{"formula": "bixbyite diindium trioxide", "case": "(N_O–Ti_In) defect complex, charge +3, spin 1/2, on the In site with 6 O at a mean 2.19 Å, about C1 symmetry, nucleus: O with 4 In at 2.11 to 2.27 Å, 3.41 Å from the atom with the most spin", "xc": "PBEsol on HSE06 geometries", "isotropic ¹⁷O hyperfine coupling a [MHz]": -2.21, "axial ¹⁷O hyperfine coupling b (A∥ = a + 2b) [MHz]": -3.01, "quadrupole coupling eQVzz/h of ¹⁷O [MHz]": 1.86, "net spin on the atom (in its Voronoi cell) [electrons]": 0.018}
{"formula": "beta-gallium sesquioxide", "sg": "C2/m, No. 12", "case": "(C_O–V_O) defect complex, charge -1, spin 1/2, on the O site with 3 Ga at a mean 1.91 Å and the O site with 4 Ga at a mean 2.01 Å, about Cs symmetry, nucleus: O with 3 Ga at 1.84 to 1.94 Å, 3.27 Å from the atom with the most spin, mean of 2 alike", "xc": "HSE06 hybrid DFT", "remark": "this charge is never the stable one", "isotropic ¹⁷O hyperfine coupling a [MHz]": -11.8, "axial ¹⁷O hyperfine coupling b (A∥ = a + 2b) [MHz]": -2.02, "quadrupole coupling eQVzz/h of ¹⁷O [MHz]": 5.00, "field-gradient asymmetry η": 0.37, "net spin on the atom (in its Voronoi cell) [electrons]": 0.023, "net s spin on the atom (in its PAW sphere) [electrons]": 0.001}
{"formula": "α-aluminum(III) oxide", "case": "Be_Al defect, charge 0, spin 1/2, about C1 symmetry, nucleus: O with 4 Al at 1.87 to 2.03 Å, 2.46 Å from the atom with the most spin", "xc": "PBEsol on HSE06 geometries", "isotropic ¹⁷O hyperfine coupling a [MHz]": -12.9, "axial ¹⁷O hyperfine coupling b (A∥ = a + 2b) [MHz]": -26.4, "quadrupole coupling eQVzz/h of ¹⁷O [MHz]": -1.09, "net spin on the atom (in its Voronoi cell) [electrons]": 0.163}
{"formula": "MgO (magnesium monoxide)", "case": "Fe_Mg defect, charge 0, spin 2, about C2h symmetry, nucleus: O with 5 Mg at 2.10 to 2.12 Å and 1 Fe at 2.12 Å, 2.12 Å from the atom with the most spin, mean of 2 alike", "xc": "DD-PBE0 on HSE06 geometries", "isotropic ¹⁷O hyperfine coupling a [MHz]": -9.53, "axial ¹⁷O hyperfine coupling b (A∥ = a + 2b) [MHz]": -1.63, "quadrupole coupling eQVzz/h of ¹⁷O [MHz]": -0.74, "net spin on the atom (in its Voronoi cell) [electrons]": 0.054}